Compound & Space group & System & Method & Remark & Result \\
\hline
MnS$_2$Se$_2$W & P$\bar{3}$m1 & - & TM & - & N(E) within ~0.2 eV of E$_F$ 0.299 states/eV per atom; spin polarization ratio near the Fermi energy -50.40 %; max. atomic spin moment m$_s$ 2.821 Bohr magnetons \\
AgEuPt$_4$ & F$\bar{4}$3m & - & PET-OMat-S (machine-learned potential) & not the ground state & G$_{VRH}$ 50.75 GPa; VRH-averaged elastic modulus E 136.2 GPa; C$_{11}$ 196.0 GPa; C$_{12}$ 116.5 GPa; C$_{44}$ 59.75 GPa; Poisson's ratio (Voigt–Reuss–Hill average) 0.341 \\
GeBi2Te4 & R-3m & -1% biaxial strain in the (10-10) plane & DFT (LDA) & - & hole effective mass m$_h$* harmonically averaged over directions 0.125 m_e \\
CoPtZr$_2$ & P2$_1$/m & - & DFT-PBEsol & - & E$_f$ -0.7 eV atom⁻¹ \\
HfTi2SnS8 & P3m1 & at 2 GPa & SCAN+rVV10 & - & electron band mass 0.97 m_e \\
Be$_4$Se$_5$TeZn$_2$ & P3m1 & - & DFT (r2SCAN) & - & electron band mass 0.24 m_e \\
C$_2$GaMo$_3$ & P6$_3$/mmc & - & HISS & - & calculated band gap 0.0 eV \\
Al$_3$La$_2$Pd$_4$Si & P$\bar{4}$m2 & biaxially strained by +0.8% in the (100) plane & PET-MAD-S 1.6 (machine-learned potential) & - & V/N 19 Å³/atom \\
Ir$_3$Mg$_4$Pt$_4$RhZn$_4$ & P$\bar{4}$3m & - & DFT (r2SCAN) & - & E$_f$ -0.6 eV atom⁻¹ \\
Cs$_3$F$_6$In & I4/mmm & - & SevenNet-l3i5+D3(BJ) (machine-learned potential) & - & V/N 24 Å³/atom \\
C6H16I2N2Pd & C2/c & at 3 GPa & r2SCAN+rVV10 & doubtful & hole effective mass m$_h$* harmonically averaged over directions 1.653 m_e \\
Ca$_3$O$_6$Sc$_2$ & I4/mmm & - & WC & - & V/N 14 Å³/atom \\
TiV$_2$W & Immm & - & MACE-MPA-0 (machine-learned potential) & without LO-TO splitting & highest phonon wavenumber at q = 0 (without LO–TO splitting) 282 cm⁻¹ \\
AsGa$_3$P$_2$ & Immm & - & DFT (LDA) & - & calculated band gap 0.0 eV \\
MoSi3C4 & Amm2 & at 6 GPa & DFT (r2SCAN) & - & a-axis length 3.037 angstrom; unit-cell parameter b 6.308 angstrom; unit cell dimension c 9.027 angstrom; ρ$_{calc}$ 4.383 g/cm3; average nearest-neighbor distance 1.885 angstrom; Mo-site bond length averaged over the 4 nearest neighbours 2.022 angstrom \\
MgZn5Se4Te2 & P31m & - & SevenNet-l3i5 (machine-learned potential) & without LO-TO splitting & highest phonon wavenumber at q = 0 (without LO–TO splitting) 250 cm⁻¹ \\